LuCu4Al (Cmmm) / DFT (r2SCAN) / ρλ product along the least favorable axis 10.8 ×10⁻¹⁶ Ω m²
triclinic C₁₆H₁₅N₃O₂ (P1̄, #2) / r2SCAN+rVV10 / per-atom electron population of the occupied C(2p) states 2.7 / band center ε_2p − E_VBM of occupied C states -5.70 eV / per-atom electron population of the occupied H(1s) states 0.6 / band center ε_1s − E_VBM of occupied H states -6.23 eV / per-atom electron population of the occupied O(2p) states 4.6 / band center ε_2p − E_VBM of occupied O states -4.16 eV